Calculations on Al2ZnGeN4 [I-42m] with DFT-r2SCAN yield a Raman shift Δν̃ of the most intense peak of 747 cm^-1, a percentage share of the strongest Raman line in the spectrum's area of 48, a differential Raman cross section per unit volume of the strongest line of 93 ×10⁻⁹ per cm per sr, a sum of the scattering efficiencies of all Raman lines of 200 ×10⁻⁹ per cm per sr and an average electronic dielectric constant of 4.86.

With DFT-r2SCAN, we obtain for cesium tetrafluoroaluminate [P-62m] a Raman shift Δν̃ of the most intense peak of 695 cm^-1, a percentage share of the strongest Raman line in the spectrum's area of 19, a differential Raman cross section per unit volume of the strongest line of 3.0 ×10⁻⁹ per cm per sr, a sum of the scattering efficiencies of all Raman lines of 16 ×10⁻⁹ per cm per sr and an average electronic dielectric constant of 2.08.

With DFT-r2SCAN, we obtain for GaAs3O9 [Cc] a Raman shift Δν̃ of the most intense peak of 371 cm^-1, a percentage share of the strongest Raman line in the spectrum's area of 18, a differential Raman cross section per unit volume of the strongest line of 120 ×10⁻⁹ per cm per sr, a sum of the scattering efficiencies of all Raman lines of 680 ×10⁻⁹ per cm per sr and an average electronic dielectric constant of 3.13.

With DFT-r2SCAN, we obtain for lithium thioantimonite [Pna21] a Raman shift Δν̃ of the most intense peak of 339 cm^-1, a percentage share of the strongest Raman line in the spectrum's area of 16, a differential Raman cross section per unit volume of the strongest line of 790 ×10⁻⁹ per cm per sr, a sum of the scattering efficiencies of all Raman lines of 5100 ×10⁻⁹ per cm per sr and an average electronic dielectric constant of 5.03.

With r²SCAN+rVV10 and r²SCAN, we obtain for SnGaAgSe4 [I-4] a Raman shift Δν̃ of the most intense peak of 172 cm^-1, a percentage share of the strongest Raman line in the spectrum's area of 39, a differential Raman cross section per unit volume of the strongest line of 8700 ×10⁻⁹ per cm per sr, a sum of the scattering efficiencies of all Raman lines of 23000 ×10⁻⁹ per cm per sr and an average electronic dielectric constant of 7.66.

Calculations on AgYSrSe3 [Cmcm] with r²SCAN+rVV10 and r²SCAN yield a Raman shift Δν̃ of the most intense peak of 185 cm^-1, a percentage share of the strongest Raman line in the spectrum's area of 30, a differential Raman cross section per unit volume of the strongest line of 450 ×10⁻⁹ per cm per sr, a sum of the scattering efficiencies of all Raman lines of 1500 ×10⁻⁹ per cm per sr and an average electronic dielectric constant of 6.63.

Calculations on GaZnON [Pca21] with DFT-r2SCAN yield a Raman shift Δν̃ of the most intense peak of 248 cm^-1, a percentage share of the strongest Raman line in the spectrum's area of 41, a differential Raman cross section per unit volume of the strongest line of 120 ×10⁻⁹ per cm per sr, a sum of the scattering efficiencies of all Raman lines of 290 ×10⁻⁹ per cm per sr and an average electronic dielectric constant of 4.84.

With DFT-r2SCAN, we obtain for PrNaO2 [I41/amd] a Raman shift Δν̃ of the most intense peak of 386 cm^-1, a percentage share of the strongest Raman line in the spectrum's area of 45, a differential Raman cross section per unit volume of the strongest line of 140 ×10⁻⁹ per cm per sr, a sum of the scattering efficiencies of all Raman lines of 320 ×10⁻⁹ per cm per sr and an average electronic dielectric constant of 3.68.